Computed values

Crystal, Case, Functional, Remark, Result
an O vacancy with added N near the interface of amorphous Al2O3 on amorphous InGaZnO4, 1.4 Å into the amorphous Al2O3 from interface 2, HISS, one site in one model; a nearby site is lower; a lower state of another sort isn't counted; a lower structure may be missing; the passivant doesn't stay bonded at the defect; includes a wider rearrangement of the stack; an unsure charge correction; not checked against measurements, binding energy (positive if bound) relative to a free N atom (Fermi level at the VBM of amorphous InGaZnO4) 8.36 eV; binding energy (positive if bound) relative to a free N atom (Fermi level at mid-gap of amorphous InGaZnO4) 3.10 eV
normal As–As bond plus one extra N atom near the interface of Al₂O₃ with As-terminated In₀.₅Ga₀.₅As(001), "1.2 Å into the In0.5Ga0.5As from interface 1, the upper As-terminated (001) face of In0.5Ga0.5As against Al2O3", DFT-HSE06, one site in one model; not checked against measurements, binding energy (positive if bound) relative to a free N atom (Fermi level at mid-gap of In0.5Ga0.5As) 3.49 eV; binding energy (positive if bound) relative to a free N atom (Fermi level at the CBM of In0.5Ga0.5As) 3.75 eV